- ScIn2P2Sb (space group P-6m2): PBE+D3(BJ) volume 28.9 Å³/atom
- HfTaV4N6 (space group P3m1), biaxial ε_∥ = -1.6%, (10-10) plane: SevenNet-0 (machine-learned potential) volume 9.5 Å³/atom